{"formula": "LiH", "sg": "Fm3̄m", "case": "[110], [001] shear strain component = +1.8%", "xc": "HSE06@PBE", "calculated band gap [eV]": 4.0}
{"formula": "TiTaRu2", "sg": "P4/mmm", "xc": "DFT (r2SCAN)", "remark": "without LO-TO splitting", "highest Γ-point phonon frequency [cm-1]": 277}
{"formula": "TaTi₃C₄", "sg": "Pm3̄m", "xc": "rVV10", "isotropic Poisson ratio (VRH)": 0.205, "aggregate compressional wave velocity V_P [km/s]": 8.470, "transverse elastic wave velocity in the polycrystal [km/s]": 5.158, "θ_D from elastic constants [K]": 771.5}
{"formula": "InSe", "case": "two-dimensional structure", "xc": "HSE06@PBE", "conduction band minimum below the vacuum level [eV]": 4.0}
{"formula": "InS", "sg": "Fm3̄m", "xc": "MACE-MPA-0 (machine-learned potential)", "bulk elastic modulus [GPa]": 53}
{"formula": "SiPBr", "sg": "Ima2", "case": "+3% uniaxial strain along [001]", "xc": "DFT (LDA)", "remark": "doubtful: it relaxed to a cell whose proportions differ from the given one's by over 8%", "volume per atom [A^3/atom]": 25}
{"formula": "Ga₂InBN₄", "sg": "Cm", "xc": "DFT-PBEsol", "density ρ [g/cm3]": 6.162, "mean nearest-neighbour (NN) spacing [Å]": 1.774, "cell parameter a [Å]": 11.46, "cell parameter along the b axis [Å]": 3.106, "c [Å]": 5.415, "angle β between the conventional lattice vectors a and c [°]": 116.1}
{"formula": "W₃MoS₄Se₄", "sg": "Cm", "case": "biaxially strained by -0.8% in the (100) plane", "xc": "GFN1-xTB (tight binding)", "hole effective mass m_h* harmonically averaged over directions [m₀]": 0.831, "energy difference ΔE with respect to the unstrained lattice [meV per atom]": 1.537, "half-trace of the in-plane stress tensor (compression negative) [GPa]": -1.721}